At the vdW-DF level, AlZnLiBa (space group R3m, #160) (keeping the BaCuZnAl lattice) shows an average DOS within approximately ±0.2 eV of the Fermi level of 0.540 states/eV per atom and an average Fermi velocity of 4.276 10⁵ m/s.